First-principles data

At the PBE level, a (110)-oriented surface of GeSiW (I4mm, no. 107) (t_film = 11.6 Å) shows a DOS at EF of 0.698 states/eV per atom.

According to r2SCAN, a (100)-oriented surface of β-Sn-type indium(III) antimonide (t_film = 11.9 Å) (remark: doubtful) has a DOS at EF of 0.413 states/eV per atom.

At the PBEsol+SOC level, a (111)-oriented surface of face-centered cubic rhodium metal (t_film = 10.9 Å) shows a DOS at EF of 1.575 states/eV per atom.

According to PBE, a (001)-oriented surface of gamma-CuTi (P4/nmm, no. 129) (t_film = 17.5 Å) has a DOS at EF of 1.030 states/eV per atom.

At the PBEsol+D3(BJ)-ATM level, a sheet of TlGaTeS (R3m) (1 layer) shows a DOS at EF of 0.305 states/eV per atom.

At the PBE+D3(BJ) level, ordered Zr0.5Ti0.5Se2 (P2/m, no. 10) shows a DOS at EF of 0.208 states/eV per atom.

According to PBEsol, a (010)-oriented surface of CoRh (Amm2, no. 38) (t_film = 5.5 Å) has a DOS at EF of 1.661 states/eV per atom, a spin polarization near the Fermi level of -41.55 % and a largest on-site spin moment of 1.924 μB.

According to PBEsol, MnP-type nickel monosilicide (Pnma, no. 62) has a DOS at EF of 0.261 states/eV per atom.

According to PBEsol, a (010)-oriented surface of orthorhombic platinum silicide (Pnma, no. 62) (t_film = 5.4 Å) (remark: doubtful) has a DOS at EF of 0.358 states/eV per atom.

At the PBE+D3(BJ) level, a sheet of CuO2Sn (P4mm, no. 99) (1-layer slab) shows a DOS at EF of 0.231 states/eV per atom.

According to LDA (VWN), TiSnS2Se2 (P2/m) has a DOS at EF of 0.280 states/eV per atom.

According to r2SCAN+rVV10, a sheet of ordered W0.5Mo0.5Te2 (Pmn21, no. 31) (4L) has a DOS at EF of 0.160 states/eV per atom.

According to PBE, MoTa (Cmmm, no. 65) has a DOS at EF of 0.713 states/eV per atom.

According to PBEsol, a (010)-oriented surface of CoHf2Ni3Si4 (Cm, no. 8) (t_film = 5.6 Å) (remark: doubtful: the cell's symmetry or starting geometry may have kept it from a lower structure) has a DOS at EF of 0.799 states/eV per atom.

According to r2SCAN, a (001)-oriented surface of CoB (cobalt monoboride) (Pnma, no. 62) (t_film = 7.8 Å) has a DOS at EF of 0.516 states/eV per atom.

At the LDA level, a (10-10)-oriented surface of Mn3Pt (P63/mmc, no. 194) (t_film = 8.9 Å) (remark: doubtful) shows a DOS at EF of 0.858 states/eV per atom.

At the revPBE level, a (010) film of CaZrSi2 (about 8 Å thick (on the ordered crystal's own axes), with La for the outermost Ca) (remark: doubtful) shows a DOS at EF of 0.872 states/eV per atom.

According to WC, the (001) surface of BaSnGe2 (Cmcm) (10.4 Å film) has a DOS at EF of 0.189 states/eV per atom.

At the r2SCAN+SOC level, a (010)-oriented surface of Si2TaTi (Pmc21, no. 26) (t_film = 5.0 Å) shows a DOS at EF of 0.942 states/eV per atom.

At the PBEsol+D3+SOC level, a sheet of CdS3Si (P3m1, no. 156) (1-layer slab) shows a DOS at EF of 0.322 states/eV per atom.

According to PBE, fcc nickel has a DOS at EF of 1.679 states/eV per atom, a mean magnitude of the group velocity on the Fermi surface of 2.941 10⁵ m/s, a spin polarization near the Fermi level of -79.16 % and a largest on-site spin moment of 0.706 μB. In the lab, it shows an ordered moment of 0.6 μB (fcc, for Ni, 0 K, neutron diffraction).

At the PBEsol level, a (001)-oriented surface of gamma-iron (t_film = 14.0 Å) (remark: not the ground state) shows a DOS at EF of 1.281 states/eV per atom, a spin polarization near the Fermi level of -8.93 % and a largest on-site spin moment of 2.737 μB.

At the LDA level, a (110)-oriented surface of osbornite (titanium mononitride) (t_film = 8.9 Å) shows a DOS at EF of 0.383 states/eV per atom.

According to PBE, a (110)-oriented surface of CoGa2Ru (P4/mmm, no. 123) (t_film = 8.2 Å) has a DOS at EF of 0.911 states/eV per atom.

At the LDA level, the (111) surface of In (Im-3m) (6.6 Å film) (remark: doubtful) shows a DOS at EF of 0.539 states/eV per atom.

According to PBE, CdPbPt (P4/nmm, no. 129) (remark: doubtful: the k-mesh, or the interpolation on it, may be too coarse) has a DOS at EF of 0.428 states/eV per atom.

At the r2SCAN level, a (100)-oriented surface of Au4LuZr (C2/m, no. 12) (t_film = 17.8 Å) (remark: doubtful) shows a DOS at EF of 0.503 states/eV per atom.

At the PBEsol level, the (111) surface of L12 FeNi3 (Pm-3m) (4.0 Å film) (remark: doubtful) shows a DOS at EF of 1.213 states/eV per atom.

At the LDA level, the (111) surface of NiSi2 (Fm-3m) (15.6 Å film) shows a DOS at EF of 0.334 states/eV per atom.

At the r2SCAN level, TiPS3 (R-3) shows a DOS at EF of 0.252 states/eV per atom.

According to LDA, CsCl-type MgSc has a DOS at EF of 1.333 states/eV per atom and a mean magnitude of the group velocity on the Fermi surface of 3.052 10⁵ m/s.

According to rSCAN, the (001) surface of BaSi (Cmcm) (4.1 Å film) has a DOS at EF of 1.001 states/eV per atom.